compound, method, remark, valence offset (film less substrate) [eV], conduction offset (film less substrate) [eV], measured
rhombohedral scandium borate (10-11) covered by orthorhombic disilicon dinitride oxide (110), r²SCAN+rVV10 with HSE06 band edges, -, 0.97, 1.30, -
cubic Li2AgSb(110) covered by tetragonal palladium sulfide (110), r²SCAN+rVV10 with HSE06 band edges, -, -1.25, -1.04, -
hexagonal gallium(II) sulfide (0001) covered by enargite Cu3AsS4(010), r²SCAN+rVV10 with HSE06 band edges, -, 1.10, -0.21, -
Pmc21 ScAlN2(100) [wurtzite (11-20)] on F-43m InSb(110), r²SCAN+rVV10 with HSE06 band edges, -, -1.63, 2.49, -
orthorhombic platinum tetrafluoride (100) covered by rhombohedral In6WO12(0001), r²SCAN+rVV10 with HSE06 band edges, -, 1.31, 1.73, -
"tetragonal AlGaAs2(001) [zincblende (100)] covered by cubic gallium arsenide (100), coincidence cell 4", HSE06, not checked against measurements, 0.25, -0.18, "the interface of GaAs with Ga0.5Al0.5As: valence band offset = 210 meV (in size, deduced from two-dimensional hole gas at modulation-doped heterojunction)"
tetragonal hafnium oxide (101) covered by tetragonal zirconia(101), r²SCAN+rVV10 with HSE06 band edges, -, -0.09, -0.70, -
cubic zinc diselenide (100) covered by tetragonal HgCdTe2(001) [zincblende (100)], r²SCAN+rVV10 with HSE06 band edges, -, 0.16, -1.06, -